DFT results

- AlN:S (P63mc, [S] = 3.0×10²¹ cm⁻³, 6.25% of N sites), periodically repeated neutral dopants, lattice constants fixed at the undoped r2SCAN values, no SOC: LAK on r2SCAN geometries (remark: not checked against measurements) share of the conduction band edge on S 1.4 %, spin splitting of the conduction band edge (minority minus majority) -0.814 eV
- the reaction HI* → H* + I* on Ru(0001) precovered with 1.3 dmpd per nm², 1.59 nm² cell, dmpd: 2,4-dimethylpentadienyl: harmonic transition-state theory on RPBE//rev-vdW-DF2 (remark: any barrier to entering the layer is left out; the saddle is mainly another motion than the bond's breaking) log10 of the reaction probability per collision from the gas (300 °C, if the layer doesn't block it) -3.3
- H2O2 adsorbed on chlorinated monoclinic HfO2(-111), with 2.3 terminal Cl and 6.9 bridging Cl per nm², coverage 0.76 per nm², intact: r2SCAN+rVV10 deformation energy of the surface 0.10 eV, deformation energy of the adsorbate 0.01 eV, interaction energy of the deformed adsorbate and surface -0.56 eV, nonlocal dispersion term of the adsorption energy -0.16 eV, zero-point energy change on adsorption 0.05 eV, highest harmonic wavenumber of the adsorbate 3756 cm-1
- monoclinic ZrO₂(1̄11) hydroxylated to 4.5 bridged OH groups/nm², C atom (bonded to O, and to Zr of the surface) of intact adsorbed CO, surface coverage 0.75 nm⁻²: HSE06 ΔSCF on r2SCAN+rVV10 geometries (remark: not checked against measurements; less sure, as electrons probably drifted into a level that the hole pulls down) core-level C 1s binding-energy shift (relative to C bonded to O in gaseous CO) -2.50 eV
- Ga(C₂H₅)₂(OH)···H₂O precursor complex on the gas-phase protolysis pathway to Ga(C₂H₅)(OH)₂ + C₂H₆, S = 0: PW6B95-D3(BJ)//ωB97X-D3(BJ) (remark: not checked against measurements) enthalpy at 298 K relative to the separated reactants -48.2 kJ/mol
- gas-phase dissociative electron attachment e⁻ + Pd(MeCp)(allyl) → Pd(allyl) + MeCp⁻: PBE0-D3(BJ)//ωB97X-D3(BJ) (remark: not checked against measurements) thermochemical threshold energy at 0 K 1.49 eV
- amorphous InGaZnO₄ with 6.9 OH/nm², band of the Si-H stretch of SiH2 bonded to N and O (the lower in wavenumber of 2 such; one mode per cell) at the reacting site before the step O-H* + O-SiH2(NEt2)* → (O)2SiH2* + HNEt2 (earlier: SiH2(NEt2)2 binds at O-H and loses NEt2 as HNEt2), cell area 1.2 nm²: rev-vdW-DF2 (remark: such values missed their lab check in r2SCAN+rVV10; one small patch, and a learned potential made the glass) harmonic wavenumber 2067 cm-1
- the third transition state in the aqueous cleavage of the Si-N bond of SiF3-N(CH3)SiH3 (a cluster model of SiCN) by acid hydrolysis with H3O⁺, 3 further explicit waters, etchant at 1 mol/L, associative path; at this point: H transfer: ωB97M-V/SMD//B3LYP-D4 Si-N Wiberg bond order (bond to the leaving group) 0.47, intrinsic atomic orbital charge on the central Si 2.02 e, intrinsic atomic orbital charge on the leaving N -0.78 e